## MgSiO3 [C2/m]
WC results
conduction-band effective mass: 0.38 m_0

## GaAlPN [I212121]
PBE results
remark: doubtful
conduction-band effective mass: 0.24 m_0

## ScHO2 [Cmc21], sheet, 2 layers
r²SCAN+D3(BJ) results
conduction-band effective mass: 0.91 m_0

## trigonal Mg2CdZn3Se6 [P31m]
GLLB-SC results
conduction-band effective mass: 0.16 m_0

## monoclinic Bi2InSbS6 [Cm]
PBE+D3(BJ) results
conduction-band effective mass: 0.26 m_0

## W2Se3Te [C2/m]
PBE+D3(BJ) results
remark: doubtful
conduction-band effective mass: 0.50 m_0

## rhombohedral antimony triiodide
LDA results
conduction-band effective mass: 0.52 m_0

## monoclinic InTeI [P2_1/c]
r²SCAN+D3(BJ) results
conduction-band effective mass: 1.11 m_0